| formula | case | functional | remark | result |
|---|---|---|---|---|
| monoclinic gallium oxide | C at the O position paired with C at the O position (C_O–C_O), charge -1, at a 3-fold site of O, Ci but nearly C2h symmetry | r2SCAN | - | bond length C-C (at the defect) 1.469 Å; net spin moment 1 μB |
| amorphous SiO2 with 4.1 OH per nm² | C atom (in a molecule with no bond to the surface; bonded to 2 C and Si) of intact adsorbed SiPh(OMe)3, coverage 0.69 per nm² | r²SCAN+rVV10 | one small patch, and a learned potential made the glass; the surface is metastable, as it has a lower form | bond length C-C 1.40 Å; bond length C-Si 1.83 Å; height above the adsorbate-free surface's top heavy atom -0.1 Å |